First-principles data

With AM05, we obtain for the (11-20) facet of PtTe (space group R-3m) (7.9 Å film) a work function of 4.9 eV. Calculations on the (001) surface of Ni3Sn4 (space group C2/m) (14.9 Å film) with DFT (PBE) yield a density of states within about 0.2 eV of the Fermi level of 0.539 states/eV per atom. Calculations on Mg3ICl5 (space group P31m) with rev-vdW-DF2 yield a volume of 25 Å³ per atom. With hybrid DFT (HSE06), we obtain for a two-dimensional (2D) nanosheet of Sn2Ge2Se5O3 an ionization potential of 5.7 eV. Calculations on the (11-20) surface of Co2PBr (space group P-6m2) (8.1 Å film) with DFT (PBE) yield a mean distance to the nearest neighbour of 2.228 Å, a distance between the film's outermost nuclei of 8.156 Å and a shortest distance between two atoms of 2.142 Å. With r2SCAN+rVV10, we obtain for a two-dimensional (2D) nanosheet of GaTe (space group R3m) (2 layers) (remark: doubtful) an ionization potential of 5.1 eV. When GaTe (C2/m) is measured, the ionisation energy is 4.95 eV. Calculations on the (010) facet of ordered GeS0.5Te0.5 (space group Cm) (9.9 Å film) with HSE03 (remark: doubtful: the cells may differ in a second way, such as a distortion that only some of them made, so their differences needn't come from the stated change) yield a theoretical smallest direct gap of 0.944 eV. With DFT (PBEsol), we obtain for a neutral H vacancy (next to 2 Cs and 4 Rb) in CsRb3H4 (space group Pm-3m) (32-atom cell) a mean outward shift of the defect site's first shell of neighbours of 0.111 Å and a largest shift of a host atom of 0.136 Å.